First-principles data

Task: estimate the DFT-r2SCAN result for ZrNiB4 [#55].
Answer: absorption of a small sphere in water (400 to 700 nm) 15 μm²/μm³ and absorption of a small sphere in water (700 to 1350 nm) 6.3 μm²/μm³

Q: What does DFT-r2SCAN give for MgHf12In3 [P4/mmm]?
A: The absorption of a small sphere in water (400 to 700 nm) is 16 μm²/μm³ and the absorption of a small sphere in water (700 to 1350 nm) is 4.1 μm²/μm³.

Q: What does DFT-r2SCAN give for Co4NiRhIr2 [#123]?
A: The absorption of a small sphere in water (400 to 700 nm) is 11 μm²/μm³ and the absorption of a small sphere in water (700 to 1350 nm) is 3.3 μm²/μm³.

Q: What does DFT-r2SCAN give for WCr4Ir [F-43m]?
A: The absorption of a small sphere in water (400 to 700 nm) is 9.4 μm²/μm³ and the absorption of a small sphere in water (700 to 1350 nm) is 2.5 μm²/μm³.

Task: estimate the DFT-r2SCAN result for Ba3Mg4Si4 [#71].
Answer: absorption of a small sphere in water (400 to 700 nm) 9.4 μm²/μm³ and absorption of a small sphere in water (700 to 1350 nm) 1.8 μm²/μm³

Task: estimate the DFT-r2SCAN result for Fe3Pt [Fm-3m].
Answer: absorption of a small sphere in water (400 to 700 nm) 18 μm²/μm³ and absorption of a small sphere in water (700 to 1350 nm) 4.1 μm²/μm³

Q: What does DFT-r2SCAN give for Y2Pd3Si2 [#12]?
A: The absorption of a small sphere in water (400 to 700 nm) is 17 μm²/μm³ and the absorption of a small sphere in water (700 to 1350 nm) is 6.4 μm²/μm³.

Q: What does DFT-r2SCAN give for La3Pt7B2 [#166]?
A: The absorption of a small sphere in water (400 to 700 nm) is 15 μm²/μm³ and the absorption of a small sphere in water (700 to 1350 nm) is 4.7 μm²/μm³.

Q: What does DFT-r2SCAN give for MnRhAl2 [#123]?
A: The absorption of a small sphere in water (400 to 700 nm) is 17 μm²/μm³ and the absorption of a small sphere in water (700 to 1350 nm) is 4.9 μm²/μm³.

Q: What does DFT-r2SCAN give for La21Mn8Sn7C12 [#225]?
A: The absorption of a small sphere in water (400 to 700 nm) is 18 μm²/μm³ and the absorption of a small sphere in water (700 to 1350 nm) is 6.3 μm²/μm³.

Q: What does DFT-r2SCAN give for Ag5Au5Al2 [#12]?
A: The absorption of a small sphere in water (400 to 700 nm) is 24 μm²/μm³ and the absorption of a small sphere in water (700 to 1350 nm) is 1.9 μm²/μm³.

Task: estimate the DFT-r2SCAN result for CaPdCd2 [#62].
Answer: absorption of a small sphere in water (400 to 700 nm) 29 μm²/μm³ and absorption of a small sphere in water (700 to 1350 nm) 4.6 μm²/μm³